Simulation summary

1. MgAl2O4 (magnesium aluminum oxide) [Fd-3m], spinel, [100] tension, all other stress components relaxed: DFT (PBEsol) (remark: past the first instability in r2SCAN) true stress in tension at 17.5% strain 23.6 GPa, true stress in tension at 20% strain 24.6 GPa, true stress in tension at 22.5% strain 24.9 GPa, true stress in tension at 25% strain 24.7 GPa, true stress in tension at 27.5% strain 24.1 GPa
2. Ni [Fm-3m], under uniaxial tension along [100], all other stress components relaxed: DFT (r2SCAN) (remark: past the first instability in PBEsol) true stress in tension at 30% strain 39.4 GPa, true stress in tension at 32.5% strain 39.7 GPa, true stress in tension at 35% strain 39.6 GPa, true stress in tension at 37.5% strain 39.2 GPa, true stress in tension at 40% strain 38.6 GPa
3. Cu [Fm-3m], ordered S-for-Cu substitution (1 per 16 Cu sites), neutral Cu15S cell of space group Im-3m, uniaxial tension along [110], other stress components relaxed: DFT (r2SCAN) true stress in tension at 1% strain 1.15 GPa, true stress in tension at 2.5% strain 2.45 GPa, true stress in tension at 5% strain 3.79 GPa, true stress in tension at 6.2% strain 4.10 GPa, true stress in tension at 7.5% strain 4.30 GPa, true stress in tension at 8.8% strain 4.26 GPa
4. Be [P6_3/mmc], under uniaxial tension along [2-1-10], all other stress components relaxed: DFT (PBEsol) true stress in tension at 1% strain 2.99 GPa, true stress in tension at 2.5% strain 6.97 GPa, true stress in tension at 5% strain 12.5 GPa, true stress in tension at 7.5% strain 16.6 GPa, true stress in tension at 10% strain 19.6 GPa, true stress in tension at 12.5% strain 21.1 GPa
5. AlAs [F-43m], under a constant hydrostatic pressure of 4 GPa, in tension along [111], other stresses relaxed, stress and strain counted from the hydrostatic state: DFT (r2SCAN) true stress in tension at 15% strain 18.4 GPa, true stress in tension at 17.5% strain 19.6 GPa, true stress in tension at 20% strain 19.9 GPa, true stress in tension at 22.5% strain 19.4 GPa
6. BeSe (beryllium selenide) [F-43m], under uniaxial tension along [100], all other stress components relaxed: DFT (PBEsol) (remark: past the first instability in r2SCAN) true stress in tension at 45% strain 35.0 GPa, true stress in tension at 47.5% strain 35.3 GPa, true stress in tension at 50% strain 35.2 GPa, true stress in tension at 52.5% strain 34.9 GPa, true stress in tension at 55% strain 34.1 GPa
7. ZrN (zirconium nitride) [Fm-3m], relaxed [100] tensile loading at a fixed hydrostatic pressure of 4 GPa, with the pressurized crystal as the stress and strain reference: RPBE (remark: past the first instability in r2SCAN) true stress in tension at 10% strain 27.9 GPa, true stress in tension at 12.5% strain 28.5 GPa, true stress in tension at 15% strain 27.9 GPa
8. TaAl3 [I4/mmm], D022 structure, under a constant hydrostatic pressure of 4 GPa, in tension along [001], other stresses relaxed, stress and strain counted from the hydrostatic state: RPBE (remark: past the first instability in r2SCAN) true stress in tension at 32.5% strain 31.4 GPa
9. IrSi (iridium silicide) [Pnma], MnP-type, b < a < c, uniaxial tension along [010], all other stress components relaxed: DFT (r2SCAN) true stress in tension at 15% strain 12.0 GPa
10. Ti5Si3 [P63/mcm], Mn5Si3-type structure, in tension along [0001], other stresses relaxed: DFT (PBEsol) true stress in tension at 1% strain 2.62 GPa, true stress in tension at 2.5% strain 6.26 GPa, true stress in tension at 5% strain 11.6 GPa, true stress in tension at 7.5% strain 16.0 GPa
11. TaN (tantalum nitride) [P-62m], ε phase, tension parallel to [10-10] under uniaxial-stress conditions: RPBE true stress in tension at 15% strain 41.9 GPa, true stress in tension at 17.5% strain 44.6 GPa, true stress in tension at 20% strain 45.7 GPa, true stress in tension at 22.5% strain 44.6 GPa
12. TiAl3 [I4/mmm], D022 structure, in tension along [001], other stresses relaxed: DFT (r2SCAN) true stress in tension at 1% strain 2.19 GPa, true stress in tension at 2.5% strain 5.35 GPa, true stress in tension at 5% strain 10.2 GPa, true stress in tension at 7.5% strain 14.4 GPa, true stress in tension at 10% strain 17.9 GPa, true stress in tension at 12.5% strain 20.8 GPa